Computed values

DFT-HSE06 run on Cd8S2Te3Se3 in P1, triclinic finished: calculated VBM–CBM gap = 1.58 eV
DFT-HSE06 run on scheelite CaWO4, +0.75% biaxial strain in the (001) plane finished: calculated VBM–CBM gap = 5.71 eV
GW (G0W0 from HSE06) run on RbNa2TaSe4 in I-42m finished: calculated VBM–CBM gap = 3.94 eV
r²SCAN0 run on sodium palladium oxide Na2PdO2 in Cmc21, orthorhombic finished: calculated VBM–CBM gap = 4.51 eV
vdW-DF run on Hf2N2Se in P-3m1, trigonal finished: calculated VBM–CBM gap = 0.67 eV
WC run on TiIr2Ga in I4/mmm finished: calculated VBM–CBM gap = 0.00 eV
DFT-HSE06 run on Sr3SSe2 in P-3m1, trigonal finished: calculated VBM–CBM gap = 3.14 eV
DSH run on SrCdBiF in P4/nmm, +2% uniaxial strain along [110] finished: calculated VBM–CBM gap = 1.03 eV